Calculated properties

* Ru2BaSiP [I4mm], [001] axis strained uniaxially by -3%: PBEsol+DMFT largest lasting moment of a d shell in the paramagnet 0.037 μB, largest instantaneous moment of a d shell 1.411 μB, mass enhancement of the quasiparticles 1.090
* SrMn2N3 (strontium manganese nitride) [Cmcm], ε_biax = -0.75% in the (010) plane: PBEsol+DMFT largest lasting moment of a d shell in the paramagnet 0.522 μB, largest instantaneous moment of a d shell 1.980 μB, mass enhancement of the quasiparticles 1.577
* ordered Fe2NiIn0.5Ga0.5 [P-4m2], constrained to the Fe4Ni2AlGa lattice: PBEsol+DMFT largest lasting moment of a d shell in the paramagnet 2.410 μB, largest instantaneous moment of a d shell 2.659 μB
* intermetallic MnCu7 [I4/mmm]: PBEsol+DMFT largest lasting moment of a d shell in the paramagnet 3.513 μB, largest instantaneous moment of a d shell 3.641 μB
* intermetallic MnCu4Al5 [P4/mmm]: PBEsol+DMFT largest lasting moment of a d shell in the paramagnet 1.048 μB, largest instantaneous moment of a d shell 2.078 μB, mass enhancement of the quasiparticles 1.972
* V2NiAs (vanadium nickel arsenide) [P2_1/m]: PBEsol+DMFT largest lasting moment of a d shell in the paramagnet 0.350 μB, largest instantaneous moment of a d shell 1.936 μB, mass enhancement of the quasiparticles 1.396
* α-VSr2O4: PBEsol+DMFT largest lasting moment of a d shell in the paramagnet 0.691 μB, largest instantaneous moment of a d shell 1.577 μB, mass enhancement of the quasiparticles 2.139
* intermetallic VAg4 [C2/m]: PBEsol+DMFT largest lasting moment of a d shell in the paramagnet 3.309 μB, largest instantaneous moment of a d shell 3.498 μB